{"formula": "zircon-type ZrSiO4", "case": "La–vacancy complex (La_{Zr}–Va_{O}), defect charge +2, electron spin 1/2, point symmetry ~C1", "xc": "HSE", "remark": "the defect's images may have set the spin's place", "total net spin on lanthanum atoms [electrons]": 0.00, "total net spin on oxygen atoms [electrons]": 1.03, "total net spin on silicon atoms [electrons]": -0.01, "total net spin on zirconium atoms [electrons]": -0.02}
{"formula": "hexagonal La2O3", "sg": "P-3m1, trigonal", "case": "N–Y complex (N_{O}–Y_{La}), S = 1/2 center of charge 0 and roughly Cs symmetry, on the O site coordinated by 6 La at 2.73 Å on average", "xc": "r2SCAN on HSE06 geometries", "total net spin on lanthanum atoms [electrons]": 0.04, "total net spin on nitrogen atoms [electrons]": 0.88, "total net spin on oxygen atoms [electrons]": 0.08, "total net spin on yttrium atoms [electrons]": 0.00}